At the r2SCAN+rVV10 level, tetragonal Ba4SbAsO (I4mm) shows a mean Bader basin volume (Ba) of 29.4 Å³, a mean Bader basin volume (Sb) of 58.6 Å³, a mean Bader basin volume (As) of 48.8 Å³ and a mean Bader basin volume (O) of 16.5 Å³.
According to r2SCAN, hexagonal Al3NiCo2Zr3 (P-62m) has a quadrupole coupling size (Co) of 104 MHz, a highest NQR line (Co) of 22.3 MHz, a field gradient Vzz (Ni) of 3.23 ×10²¹ V/m², a field gradient's asymmetry (Ni) of 0.00, a quadrupole coupling size (Ni) of 12.6 MHz and a highest NQR line (Ni) of 6.32 MHz.
At the r2SCAN level, tetragonal RhMn2Ta3 (P4/mmm) shows a unscreened plasma energy of free electrons of 3.67 eV, a least unscreened plasma energy over polarisations of 2.30 eV, a lowest plasmon of 16.71 eV, a sunlight absorbed by an opaque piece of 42 %, a daylight through a 10 nm film of 16 % and a width of hyperbolic range of 0.00 eV.
According to r2SCAN, PdIrSbO6 (P-31c) has a calculated whole band gap of the insulating spin of 0.81 eV.